Q: What does GGA-PBEsol give for a single Co adatom on the Cu(111) surface alloy with 25 at.% Mo in the outermost layer (remark: functionals disagree on its spin; the added element's arrangement is assumed)?
A: The distance to the nearest Cu atom (at the easiest hop's saddle) is 2.20 Å, the height above the clean surface's outermost atom (at the easiest hop's saddle) is 1.26 Å, the Bader charge (at the easiest hop's saddle) is -0.01 e and the magnitude of its Hirshfeld spin moment (at the easiest hop's saddle) is 1.61 μB.